| formula | system | method | remark | result |
|---|---|---|---|---|
| amorphous indium gallium zinc oxide with an atomic ratio of In:Ga:Zn = 4:2:3 | Ga atom (neighbours O at 1.81, 1.86 and 1.92 Å; nearest metal In at 2.92 Å; 1.68 Å from the defect) with the most spin in its sphere at an O vacancy (charge +1; the missing O was bonded to 1 In, 1 Ga and 1 Zn; nearest metals Ga at 1.7 Å, Zn at 1.9 Å, In at 2.1 Å, In at 3.2 Å and Ga at 3.3 Å) | HSE06 on r²SCAN geometries | not checked against measurements; a learned potential made the glass; this method's Ga and In couplings were 30 to 70% too small in two measured radicals; the isotropic part lacks core polarization; this form is never the stable one in HSE06 | a_iso for ⁶⁹Ga 2243 MHz; gallium-69 principal hyperfine value of least magnitude 2169 MHz; intermediate-magnitude principal value of the ⁶⁹Ga hyperfine tensor 2170 MHz; largest-magnitude principal value of the ⁶⁹Ga hyperfine tensor 2390 MHz |
| a-Ga2O3 | Ga atom (neighbours O at 1.89, 1.89, 1.90, 1.93 and 1.95 Å; nearest metal Ga at 2.84 Å; 5.24 Å from the defect) at interstitial H (charge 0; as a hydroxyl; nearest metals Ga at 2.1 Å, Ga at 2.5 Å, Ga at 2.6 Å, Ga at 3.0 Å and Ga at 3.0 Å) | HSE06 on r²SCAN geometries | not checked against measurements; a learned potential made the glass; it may ionize in a larger cell; this method's Ga and In couplings were 30 to 70% too small in two measured radicals; the isotropic part lacks core polarization; this form is never the stable one in HSE06 | a_iso for ⁶⁹Ga 76.9 MHz; gallium-69 principal hyperfine value of least magnitude 75.7 MHz; intermediate-magnitude principal value of the ⁶⁹Ga hyperfine tensor 75.7 MHz; largest-magnitude principal value of the ⁶⁹Ga hyperfine tensor 79.3 MHz |
| amorphous indium gallium zinc oxide with an atomic ratio of In:Ga:Zn = 3:1:1 | Ga atom (neighbours O at 1.87, 1.91 and 1.96 Å; nearest metal Ga at 2.89 Å; 1.64 Å from the defect) with the most spin in its sphere at an O vacancy holding one H (charge 0; as H on metal; the missing O was bonded to 3 In and 1 Ga; nearest metals Ga at 1.6 Å, In at 2.3 Å, In at 2.5 Å, In at 3.6 Å and Ga at 3.8 Å) | LAK on r²SCAN geometries | not checked against measurements; a learned potential made the glass; it may ionize in a larger cell; the isotropic part lacks core polarization; this form is never the stable one in HSE06 | a_iso for ⁶⁹Ga 3641 MHz; gallium-69 principal hyperfine value of least magnitude 3579 MHz; intermediate-magnitude principal value of the ⁶⁹Ga hyperfine tensor 3581 MHz; largest-magnitude principal value of the ⁶⁹Ga hyperfine tensor 3764 MHz |
| amorphous In-Ga-Zn oxide (In:Ga:Zn = 1:3:2) | metal with the most spin at an O vacancy (charge +1) | r2SCAN | not checked against measurements; a learned potential made the glass; this method's Ga and In couplings were 30 to 70% too small in two measured radicals; the isotropic part lacks core polarization; such forms are almost never the stable ones; some sites may ionize in a larger cell | isotropic ⁶⁹Ga hyperfine coupling (mean over 25 sites where that is Ga) 1634 MHz; isotropic ⁶⁹Ga hyperfine coupling (lowest of 25 sites where that is Ga) 677 MHz; isotropic ⁶⁹Ga hyperfine coupling (highest of 25 sites where that is Ga) 2949 MHz; scatter (1σ) of the isotropic ⁶⁹Ga hyperfine coupling (over 25 sites where that is Ga) 705 MHz |
| amorphous Ga-Zn oxide (Ga:Zn = 5:1) | Ga atom (neighbours O at 1.84, 1.85, 1.88 and 1.88 Å; nearest metal Ga at 2.97 Å; 4.73 Å from the defect) at an O vacancy (charge +1; the missing O was bonded to 2 Ga and 1 Zn; nearest metals Ga at 1.9 Å, Ga at 2.0 Å, Zn at 2.5 Å, Ga at 3.0 Å and Ga at 3.2 Å) | r2SCAN | not checked against measurements; a learned potential made the glass; this method's Ga and In couplings were 30 to 70% too small in two measured radicals; the isotropic part lacks core polarization; this form is never the stable one in HSE06 | a_iso for ⁶⁹Ga 73.3 MHz; gallium-69 principal hyperfine value of least magnitude 70.1 MHz; intermediate-magnitude principal value of the ⁶⁹Ga hyperfine tensor 70.8 MHz; largest-magnitude principal value of the ⁶⁹Ga hyperfine tensor 79.1 MHz |
| reduced-density amorphous InGaZnO4 (ρ = 5.53 g cm⁻³) | Ga atom (neighbours O at 1.82, 1.82 and 1.87 Å; nearest metal In at 2.97 Å; 1.96 Å from the defect) with the most spin in its sphere at an O vacancy (charge +1; the missing O was bonded to 2 In and 1 Ga; nearest metals In at 2.0 Å, Ga at 2.0 Å, In at 2.7 Å, Ga at 2.9 Å and Zn at 3.3 Å) | LAK on r²SCAN geometries | not checked against measurements; a learned potential made the glass; the isotropic part lacks core polarization; this form is never the stable one in HSE06 | a_iso for ⁶⁹Ga 896 MHz; gallium-69 principal hyperfine value of least magnitude 837 MHz; intermediate-magnitude principal value of the ⁶⁹Ga hyperfine tensor 839 MHz; largest-magnitude principal value of the ⁶⁹Ga hyperfine tensor 1012 MHz |
| amorphous In-Ga mixed oxide with a molar In-to-Ga ratio of 1:5 | Ga atom (neighbours O at 1.83, 1.85 and 1.87 Å; nearest metal Ga at 2.71 Å; 1.9 Å from the defect) with the most spin in its sphere at an O vacancy (charge +1; the missing O was bonded to 3 Ga; nearest metals Ga at 1.5 Å, Ga at 1.9 Å, Ga at 2.1 Å, Ga at 3.2 Å and Ga at 3.5 Å) | LAK on r²SCAN geometries | not checked against measurements; a learned potential made the glass; the isotropic part lacks core polarization; this form is never the stable one in HSE06 | a_iso for ⁶⁹Ga 2274 MHz; gallium-69 principal hyperfine value of least magnitude 2189 MHz; intermediate-magnitude principal value of the ⁶⁹Ga hyperfine tensor 2191 MHz; largest-magnitude principal value of the ⁶⁹Ga hyperfine tensor 2443 MHz |
| amorphous Ga-Zn mixed oxide with a molar Ga-to-Zn ratio of 1:2 | metal with the most spin at an O vacancy holding one H (charge 0; with one electron trapped on metals) | r2SCAN | not checked against measurements; a learned potential made the glass; this method's Ga and In couplings were 30 to 70% too small in two measured radicals; the isotropic part lacks core polarization; such forms are almost never the stable ones; some sites may ionize in a larger cell | isotropic ⁶⁹Ga hyperfine coupling (mean over 8 sites where that is Ga) 2060 MHz; isotropic ⁶⁹Ga hyperfine coupling (lowest of 8 sites where that is Ga) 1049 MHz; isotropic ⁶⁹Ga hyperfine coupling (highest of 8 sites where that is Ga) 3141 MHz; scatter (1σ) of the isotropic ⁶⁹Ga hyperfine coupling (over 8 sites where that is Ga) 722 MHz |
| amorphous indium gallium zinc oxide with an atomic ratio of In:Ga:Zn = 1:2:1 | Ga atom (neighbours O at 1.80, 1.86 and 1.92 Å; nearest metal Ga at 2.78 Å; 2.54 Å from the defect) with the most spin in its sphere at an O vacancy holding one H (charge 0; as H on metal; the missing O was bonded to 1 In, 1 Ga and 1 Zn; nearest metals In at 2.0 Å, Zn at 2.1 Å, Ga at 2.5 Å, Ga at 3.2 Å and Zn at 3.5 Å) | r2SCAN | not checked against measurements; a learned potential made the glass; this method's Ga and In couplings were 30 to 70% too small in two measured radicals; the isotropic part lacks core polarization; this form is never the stable one in HSE06 | a_iso for ⁶⁹Ga 1330 MHz; gallium-69 principal hyperfine value of least magnitude 1258 MHz; intermediate-magnitude principal value of the ⁶⁹Ga hyperfine tensor 1266 MHz; largest-magnitude principal value of the ⁶⁹Ga hyperfine tensor 1466 MHz |
| amorphous indium gallium zinc oxide with an atomic ratio of In:Ga:Zn = 1:3:6 | Ga atom (neighbours O at 1.84, 1.85 and 1.93 Å; nearest metal Zn at 2.99 Å; 1.85 Å from the defect) with the most spin in its sphere at an O vacancy (charge +1; the missing O was bonded to 2 Ga and 2 Zn; nearest metals Ga at 1.8 Å, Zn at 1.9 Å, Ga at 2.4 Å, Zn at 2.4 Å and Ga at 3.5 Å) | r2SCAN | not checked against measurements; a learned potential made the glass; this method's Ga and In couplings were 30 to 70% too small in two measured radicals; the isotropic part lacks core polarization; this form is never the stable one in HSE06 | a_iso for ⁶⁹Ga 2504 MHz; gallium-69 principal hyperfine value of least magnitude 2430 MHz; intermediate-magnitude principal value of the ⁶⁹Ga hyperfine tensor 2432 MHz; largest-magnitude principal value of the ⁶⁹Ga hyperfine tensor 2649 MHz |
| amorphous indium gallium zinc oxide with an atomic ratio of In:Ga:Zn = 1:4:1 | Ga atom (neighbours O at 1.84, 1.88, 1.99 and 2.22 Å; nearest metal Ga at 2.82 Å; 1.76 Å from the defect) at an O vacancy (charge +1; the missing O was bonded to 3 Ga; nearest metals Ga at 1.6 Å, Ga at 1.8 Å, Ga at 2.4 Å, Ga at 3.6 Å and Ga at 3.7 Å) | HSE06 on r²SCAN geometries | not checked against measurements; a learned potential made the glass; this method's Ga and In couplings were 30 to 70% too small in two measured radicals; the isotropic part lacks core polarization; this form is never the stable one in HSE06 | a_iso for ⁶⁹Ga 781 MHz; gallium-69 principal hyperfine value of least magnitude 731 MHz; intermediate-magnitude principal value of the ⁶⁹Ga hyperfine tensor 736 MHz; largest-magnitude principal value of the ⁶⁹Ga hyperfine tensor 876 MHz |
| amorphous In-Ga oxide (In:Ga = 1:1) | Ga atom (neighbours O at 1.83, 1.84 and 1.92 Å; nearest metal Ga at 3.22 Å; 1.9 Å from the defect) with the most spin in its sphere at an O vacancy (charge +1; the missing O was bonded to 3 Ga; nearest metals Ga at 1.9 Å, Ga at 2.2 Å, Ga at 2.2 Å, Ga at 3.3 Å and In at 3.3 Å) | r2SCAN | not checked against measurements; a learned potential made the glass; it may ionize in a larger cell; this method's Ga and In couplings were 30 to 70% too small in two measured radicals; the isotropic part lacks core polarization; this form is never the stable one in HSE06 | a_iso for ⁶⁹Ga 1859 MHz; gallium-69 principal hyperfine value of least magnitude 1803 MHz; intermediate-magnitude principal value of the ⁶⁹Ga hyperfine tensor 1806 MHz; largest-magnitude principal value of the ⁶⁹Ga hyperfine tensor 1968 MHz |